Computed values

pyrochlore Ti2Y2O7, gap: HSE06, wavelength: 589, thickness: 500; r²SCAN with independent particles and HSE06's gap, where absorption reaches 1 per μm; photon energy at α = 1 × 10⁴ cm⁻¹: 4.57 eV